Calculated properties

compound	space group	functional	refractive index in the long-wavelength limit	optical dielectric constant	refractive index at 589 nm	long-wavelength Δn	birefringence at a wavelength of 589 nm	direct absorption edge (α = 1 μm⁻¹) [eV]
monoclinic F6KRb2U	P2_1/c	r2SCAN+U shifted to the HSE06 gap	1.47	2.18	1.49	0.005	0.005	3.50